DFT results

Task: estimate the LAK result for W_Ta (site 2 of 2) in K2BaTa3O9 (space group #164) (on 1 of 6 sublattice sites).
Answer: density of electronic states g(E) within roughly 0.4 eV on either side of the Fermi level 0.166 states/eV per atom

Q: What does LDA give for Se_i⁰ in ScZrPSe (space group #160) (52-site supercell)?
A: The density of electronic states g(E) within roughly 0.4 eV on either side of the Fermi level is 0.375 states/eV per atom.